First-principles data

At the r²SCAN on r²SCAN+rVV10 geometries level, a Cl atom (bonded to 2 F, and to O of the surface) of intact adsorbed ClF3 on amorphous HfO2 with a surface fluorine density of 6.7 nm⁻² (adsorption density 0.84 nm⁻²) (remark: one small patch, and a learned potential made the glass; the surface is metastable, as it has a lower form; partly dissociated, with a bond stretched by over 18%; at best metastable, as a reacted form is lower; less sure, as electrons probably drifted into a level that the hole pulls down) shows a net Bader charge of the core-ionized chlorine atom, core-hole charge included of 1.18 e and an increase in the adsorbate's Bader electron population with the core hole (an overestimate of the charge transfer) of 0.52.

According to r²SCAN on r²SCAN+rVV10 geometries, a Cl atom (bonded to Nb; Cl-Nb 2.27 Å) of intact adsorbed NbCl5 on α-cristobalite SiO2(101) slab terminated by 2.4 Me3SiO and 2.4 OH groups per nm² of surface (adsorption density 0.61 nm⁻²) (remark: one of several forms of this termination) has a net Bader charge of the chlorine atom in the ground state of -0.46 e, a net Bader charge of the core-ionized chlorine atom, core-hole charge included of 0.12 e and an increase in the adsorbate's Bader electron population with the core hole (an overestimate of the charge transfer) of 0.15.

According to r²SCAN on r²SCAN+rVV10 geometries, a Cl atom (bonded to W) of intact adsorbed WCl5 on clean Cu(111) surface (adsorption density 1.14 nm⁻²) (remark: may be in another magnetic state) has a net Bader charge of the chlorine atom in the ground state of -0.48 e.